| Crystal | Case | Theory | Remark | Relaxation of the metal-layer spacing d_7,8 compared with the bulk crystal (first layer on the positive side of the polarization) [%] |
|---|---|---|---|---|
| free-standing (011) slab of polar orthorhombic (Pca21) HfO₂ with 12 cation layers | bare slab, polar direction along c | r²SCAN+rVV10 | this method missed its lab check; it may have no barrier to the lower form; only metastable | -1.1 |